First-principles data

compound & symmetry & case & functional & remark & formation energy [eV per atom] & expt. \\
\hline
RbAgF$_3$ & I4/mcm & - & GGA-PBEsol & - & -1.8 & - \\
cubic KBH$_4$ & F$\bar{4}$3m & - & RPBE+D3 & - & -0.4 & formation enthalpy = -227 kJ/mol, or -0.392 eV/atom (cubic, 298 K) \\
ScAlO$_3$ & R3c & - & LDA & doubtful: it includes the strain energy of another functional's geometry & -3.6 & - \\
TiMoC & P3m1 & - & PET-OMat-S (machine-learned potential) & - & -0.5 & - \\
Th$_2$Al & I4/mcm & - & GGA-PBEsol & - & -0.2 & - \\
Fe$_2$InSb & P$\bar{6}$m2 & - & MACE-MPA-0 (machine-learned potential) & - & 0.1 & - \\
pyrite-type PdSe$_2$ & - & - & rev-vdW-DF2 & doubtful: it includes the strain energy of another functional's geometry & -0.3 & - \\
ordered Ta$_{0.5}$Nb$_{0.5}$W & P2/m & - & r²SCAN & doubtful: it includes the strain energy of another functional's geometry & -0.1 & - \\
TaV$_2$Nb$_3$C$_6$ & C2/m & - & GGA-PBEsol & - & -0.6 & - \\
ordered Si$_{0.25}$Ge$_{0.75}$O$_2$ & P3m1 & - & GGA-PBE & doubtful: it includes the strain energy of another functional's geometry & -1.7 & - \\
RbKTiCl$_6$ & F$\bar{4}$3m & - & GGA-PBEsol & - & -1.9 & - \\
PbSnO$_2$ & P4mm & - & r²SCAN & doubtful: it includes the strain energy of another functional's geometry & -1.3 & - \\
NbMoN2 & Pmm2 & - & r²SCAN & doubtful: it includes the strain energy of another functional's geometry & -0.9 & - \\
ZrSn$_2$GeO$_8$ & Pm & - & GGA-PBEsol & - & -2.2 & - \\
Ag$_2$Cr$_3$Se$_4$S$_2$Te & P3 & - & GGA-PBEsol & - & -0.4 & - \\
CoNi2Cu3 & P3m1 & - & SevenNet-0 (machine-learned potential) & - & 0.0 & - \\
B1 YN & - & - & r²SCAN & - & -2.0 & formation enthalpy = -299.2 kJ/mol (cubic, 298 K) \\
ordered In$_{0.25}$Ga$_{0.75}$Se & P2$_1$/m & freestanding sheet, 1 layer thick & r²SCAN+D3(BJ) & - & -0.6 & - \\
GeSb$_2$Se$_4$ & R3m & - & LDA & doubtful: it includes the strain energy of another functional's geometry & -0.3 & - \\
GeSb$_2$Te$_4$ & R$\bar{3}$m & - & PET-OMat-S (machine-learned potential) & - & 0.0 & formation enthalpy = -79.14 kJ/mol (layered tetradymite-like, 298 K, silver-saturated, extrapolated from 455-505 K, EMF of galvanic cells) \\
ordered Mg$_{0.5}$Zn$_{0.5}$O & R3m & - & SevenNet-l3i5 (machine-learned potential) & - & -2.0 & - \\
TaNb$_2$Ge$_6$ & C222 & - & MACE-MPA-0 (machine-learned potential) & - & -0.3 & - \\
ordered CoGe$_{0.5}$Si$_{0.5}$ & P2$_1$ & - & GGA-PBE & - & -0.4 & - \\
Fe2P & P-62m & - & GGA-PBE & - & -0.5 & formation enthalpy = -39 kcal/mol (298 K) \\